Simulation summary

We ran r²SCAN on a neutral V-on-Mn antisite in VCrMnGe in F-43m (32-atom cell) (remark: doubtful) and found that its DOS near E$_F$ (about ±0.4 eV) is 0.484 states/eV per atom, its spin polarization near E$_F$ is -81.28 %, its total magnetic moment per cell is 18 Bohr magnetons and its largest local magnetic moment (spin contribution) is 1.968 Bohr magnetons.

We ran PBEsol on rubidium replacing strontium (Rb$_{\mathrm{Sr}}$) in NaCl-type SrO (site fraction 1/16) and found that its substitution energy E$_{sub}$ is 4.68 eV.

When beryllium replacing aluminum (Be$_{\mathrm{Al}}$) (site 1 of 2) in Al$_2$Ga$_3$In$_3$As$_8$ in #8 (site fraction 1/6) is calculated with PBEsol, the substitution energy E$_{sub}$ is 1.15 eV.

When germanium replacing oxygen (Ge$_{\mathrm{O}}$) in wurtzite BeO in #186 (site fraction 1/24) is calculated with PBEsol, the total magnetic moment per cell is 1.998 Bohr magnetons.

We ran LDA on Cu$_7$Ag$_2$(001) surface in #139 (15.2 Å thick layer) and found that its electron work function is 4.87 eV.

When neutral aluminum on the palladium site (Al$_{\mathrm{Pd}}$) in AlPd$_6$Ba$_2$B in #12 (30-atom host supercell, chemical potentials taken from the elemental phases) is calculated with PBEsol, the formation energy E$_f$ is 0.21 eV.

When a (110) film of Rh5CoAl4 (about 8 Å thick) is calculated with HSE06, the electron work function is 4.66 eV.

We ran r2SCAN+D3(BJ) on antimony replacing tantalum (Sb$_{\mathrm{Ta}}$) in 1T-TaS$_2$ (site fraction 1/9) and found that its substitution energy E$_{sub}$ is 2.98 eV.

We ran SevenNet-l3i5 (machine-learned potential) on Al$_4$NiRh$_2$(0001) surface in #166 (6.7 Å thick layer) and found that its surface energy γ is 1.31 J/m^2.

When stannite SnHgCu$_2$Se$_4$ is calculated with optB88-vdW, the formation energy per atom is -0.25 eV/atom.

When AgPS(100) surface in #62 (5.9 Å thick layer) is calculated with HISS, the calculated smallest direct gap is 1.304 eV.

We ran LDA on Sc$_2$BaS$_3$ in #164 and found that its DOS near E$_F$ (about ±0.2 eV) is 0.476 states/eV per atom.

When FeYF$_6$(100) surface in #12 (10.5 Å thick layer) is calculated with LDA, the electron affinity is 7.98 eV.

We ran N12-SX on ZnCd$_4$Te$_5$(100) surface in #82 (20.2 Å thick layer) and found that its VBM depth below vacuum is 5.44 eV.

When a neutral Cl vacancy in TlGeVCl6 in P312 (27-atom cell) is calculated with r²SCAN, the total magnetic moment per cell is 7 Bohr magnetons and the largest local magnetic moment (spin contribution) is 2.245 Bohr magnetons.

When Cd substituting for Nb in fergusonite LaNbO4 in C2/c (1 in 4) is calculated with mTASK, the total magnetic moment per cell is 3 Bohr magnetons and the largest local magnetic moment (spin contribution) is 0.610 Bohr magnetons.

We ran PBEsol on Al$_2$AsSb(010) surface in #26 (7.2 Å thick layer) and found that its surface energy γ is 0.57 J/m^2.

We ran LAK on neutral nitrogen at an interstitial site (N$_{\mathrm{i}}$) in Al$_3$RhLa$_3$Ge$_2$ in #157 (27-site supercell) and found that its DOS near E$_F$ (about ±0.4 eV) is 0.393 states/eV per atom.

When VNb$_5$(100) surface in #12 (4.8 Å thick layer) is calculated with HSE06, the electron work function is 3.62 eV.

When Sb substituting for Te (10-fold site) in La2STe2 in Cmc21 (1 in 12) is calculated with r2SCAN+D3(BJ)-ATM, the calculated width of the largest electronic gap close to E$_F$ is 0.646 eV and the calculated E$_{gap}$ (HOMO-LUMO) is 0.646 eV.

We ran HSEsol on Al$_2$In$_3$P$_3$Sb$_2$(11$\bar{2}$0) surface in #160 (6.3 Å thick layer) and found that its calculated smallest direct gap is 0.890 eV.

When Ni$_2$CoMo in #139 is calculated with EAM (force field) (remark: without LO-TO splitting), the ω$_{max}$(Γ) is 288 cm-1.

When neutral manganese on the copper site (Mn$_{\mathrm{Cu}}$) in MnCuSrTe$_3$ in #11 (24-site supercell) is calculated with HSE06, the total magnetic moment per cell is 22 Bohr magnetons and the largest local magnetic moment (spin contribution) is 4.460 Bohr magnetons.

We ran HSE06 on In$_5$P$_4$Sb in #44 and found that its formation energy per atom is -0.28 eV/atom.